When the (011) surface of Co5Ga6 [Immm] is calculated with r²SCAN, the WF is 4.15 eV.
When Ti4Fe3Zn5 [P-6m2] is calculated with r²SCAN, the V/N is 14.2 Å3/atom.
When rhombohedral Be₁₁CN₆ [R3] is calculated with HSE, the calculated direct gap E_g^dir is 4.65 eV.
We ran r²SCAN on monoclinic Sn₂BaO₅ [C2/m] and found that its net spin moment is 0.00 μB/atom.
We ran r²SCAN on tetragonal InCo₂Pr₂ [I4₁/amd] and found that its V/N is 23.2 Å3/atom.
We ran r2SCAN+rVV10 on tetragonal Fe₂As (diiron arsenide) [P4/nmm] and found that its theoretical density is 7.49 g/cc, its cohesive energy of the solid is 4.35 eV atom⁻¹ and its DOS at the Fermi level is 0.443 per eV per atom.
We ran r²SCAN on monoclinic Ni₅CoSi₃ [P2₁/m] and found that its bulk elastic modulus is 221 GPa.
When rhombohedral Zn₂GeO₃ [R3c] is calculated with r²SCAN, the formation energy from the elements is -1.44 eV atom⁻¹.
We ran vdW-DF3-opt2 on tetragonal Nb₈Ta₇MnS₈ [P4mm] (remark: the magnetic order is undecided) and found that its net spin moment is 0.07 μB/atom.
We ran r²SCAN on BeGeN2 [Pna21] and found that its bulk elastic modulus is 208 GPa.
When triclinic RuSbTe₄ [P1] is calculated with r2SCAN+rVV10, the V/N is 28.5 Å3/atom.
When cubic Cu₄ZrMg (100) [F4̄3m] is calculated with r²SCAN, the WF is 4.02 eV.